Computed values

DFT-r2SCAN gives La5InAl4 (P4/mmm) a density of states within about 0.4 eV of the Fermi level of 0.464 states/eV per atom.
r2SCAN+SOC predicts that a neutral Ir-on-Zn antisite (next to 4 Ir and 6 Zn) in SrIr5Zn7 (C2) (26-atom cell) has a density of states within about 0.4 eV of the Fermi level of 0.653 states/eV per atom.
optB86b-vdW predicts that neutral Ge$_{\mathrm{In}}$ in InNiGe (F-43m, cubic) (periodic cell with 24 atoms) has a density of states within about 0.4 eV of the Fermi level of 0.384 states/eV per atom.
DFT-r2SCAN predicts that AuCu$_{2}$Sn (Amm2, orthorhombic) has a density of states within about 0.4 eV of the Fermi level of 0.265 states/eV per atom.
DFT (LDA) gives IrNiRu$_{2}$Cu$_{2}$ (C2/m, monoclinic) a density of states within about 0.4 eV of the Fermi level of 1.032 states/eV per atom.
DFT (LDA) predicts that Al$_{\mathrm{In}}$ in Bi2Te3-type In$_{2}$Te$_{3}$ (1 in every 14 substituted) has a density of states within about 0.4 eV of the Fermi level of 0.385 states/eV per atom.
r2SCAN+SOC gives Sn$_{\mathrm{Ge}}$ in HfPdGe (P6$_{3}$mc, hexagonal) (1 in every 12 substituted) a density of states within about 0.4 eV of the Fermi level of 0.238 states/eV per atom.
BLYP predicts that Ta$_{\mathrm{Zr}}$ in ZrPdNiSn (F-43m, cubic) (1 in every 8 substituted) has a density of states within about 0.4 eV of the Fermi level of 0.491 states/eV per atom.
HSEsol gives Sn$_{\mathrm{In}}$ in Pd$_{3}$Cu$_{2}$In (C2/m, monoclinic) (1 in every 6 substituted) a density of states within about 0.4 eV of the Fermi level of 0.225 states/eV per atom.
DFT-HSE06 predicts that CaGa$_{3}$Al (I4mm, tetragonal) has a density of states within about 0.4 eV of the Fermi level of 0.184 states/eV per atom.
DFT-PBEsol predicts that a neutral Pt-on-Rh antisite in Rh2Pt (P-3m1) (27-atom cell) has a density of states within about 0.4 eV of the Fermi level of 1.504 states/eV per atom.
DFT-HSE06 predicts that LaYbO3 (Pnma) has a density of states within about 0.4 eV of the Fermi level of 0.453 states/eV per atom.
DFT-r2SCAN predicts that V$_{2}$Ru$_{3}$Fe$_{3}$ (R3m, rhombohedral) (remark: doubtful) has a density of states within about 0.4 eV of the Fermi level of 0.516 states/eV per atom, a spin polarisation near the Fermi level of -14.97 % and a largest spin moment on one atom of 3.274 μB.
rVV10 gives Bi$_{\mathrm{Se}}$ (next to 2 Ta and 1 W) in TaWS$_{3}$Se (P1, triclinic) (1 in every 4 substituted) a density of states within about 0.4 eV of the Fermi level of 0.413 states/eV per atom.
DFT-r2SCAN predicts that Mn$_{\mathrm{Ru}}$ in Ta$_{5}$Ru (P4/mmm, tetragonal) (1 in every 4 substituted) has a density of states within about 0.4 eV of the Fermi level of 0.740 states/eV per atom.
DFT-PBEsol predicts that neutral V$_{\mathrm{Ti}}$ in Ti$_{2}$NbAl$_{9}$ (Immm, orthorhombic) (periodic cell with 36 atoms) (remark: doubtful: the average over energy may be far from the value at the Fermi level itself, and can even change the other way) has a density of states within about 0.4 eV of the Fermi level of 0.367 states/eV per atom.
DFT-r2SCAN gives neutral In$_{\mathrm{Al}}$ in InAlPSb (P2$_{1}$/m, monoclinic) (periodic cell with 32 atoms) a density of states within about 0.4 eV of the Fermi level of 0.293 states/eV per atom.
DFT-r2SCAN gives neutral Vac$_{\mathrm{O}}$ (site 3 of 3) in Zn$_{2}$V$_{3}$MnO$_{8}$ (C2/m, monoclinic) (periodic cell with 28 atoms) (remark: doubtful: the cell isn't fully relaxed) a density of states within about 0.4 eV of the Fermi level of 0.237 states/eV per atom, a spin polarisation near the Fermi level of -12.85 %, a net spin moment of the cell of 4.019 μB and a largest spin moment on one atom of 3.650 μB.
HISS gives Al$_{\mathrm{Ge}}$ in Co$_{5}$Ge$_{3}$ (P6$_{3}$/mcm, hexagonal) (1 in every 12 substituted) (remark: doubtful: the run may have ended in a false, metastable or unconverged electronic or spin state) a density of states within about 0.4 eV of the Fermi level of 0.124 states/eV per atom, a spin polarisation near the Fermi level of 37.94 %, a net spin moment of the cell of 27.06 μB and a largest spin moment on one atom of 1.669 μB.
DFT-HSE06 gives Ca$_{2}$Zn$_{7}$Cu$_{5}$Ge$_{4}$ (Fmm2, orthorhombic) a density of states within about 0.4 eV of the Fermi level of 0.241 states/eV per atom and an energy of mixing from CaCu6Ge2 and CaZn6Ge2 in the P4/mmm structure of -37.99 meV/atom.
DFT-r2SCAN gives neutral V$_{\mathrm{Ca}}$ (next to 7 Au, 4 Ca and 5 Si) in Ca$_{4}$Au$_{5}$Si$_{3}$ (Cm, monoclinic) (periodic cell with 36 atoms) (remark: doubtful: the average over energy may be far from the value at the Fermi level itself, and can even change the other way) a density of states within about 0.4 eV of the Fermi level of 0.331 states/eV per atom.
DFT-r2SCAN gives CoNi5PdSb (I212121) a density of states within about 0.4 eV of the Fermi level of 1.022 states/eV per atom, a spin polarisation near the Fermi level of -67.91 % and a largest spin moment on one atom of 2.168 μB.
DFT (LDA) gives Sn$_{\mathrm{As}}$ in Sc$_{4}$SiAsS$_{2}$ (P2/m, monoclinic) (1 in every 4 substituted) (remark: doubtful: the average over energy may be far from the value at the Fermi level itself, and can even change the other way) a density of states within about 0.4 eV of the Fermi level of 0.304 states/eV per atom.
HSE12 gives bcc Ta a density of states within about 0.4 eV of the Fermi level of 0.988 states/eV per atom.